## InGaZnO$_4$ quenched into the amorphous state at 3 K ps⁻¹, Zn atom (neighbours O at 1.90, 1.92, 2.02 and 2.41 Å; nearest metal In at 3.01 Å; 2.5 Å from the defect) at an O vacancy (charge +2; the missing O was bonded to 2 In and 1 Zn; nearest metals In at 2.2 Å, Zn at 2.5 Å, Ga at 2.9 Å, In at 3.4 Å and Zn at 3.5 Å)
LAK on r²SCAN geometries results
remark: such values missed their lab check; a learned potential made the glass
nuclear quadrupole coupling constant C_Q of ⁶⁷Zn: 40.7 MHz
asymmetry parameter η of the electric field gradient tensor: 0.78